Simulation summary

clean Pd(111), surface Pd atom (bonded to 9 Pd, and to N of the adsorbate; 0.1 Å above the adsorbate-free surface's top heavy atom) beside intact adsorbed pyridine, surface coverage 0.95 nm⁻²; r²SCAN+rVV10; shortest bond length Pd-Pd 2.76 Å; longest bond length Pd-Pd 2.84 Å; bond length Pd-N (to the adsorbate) 2.14 Å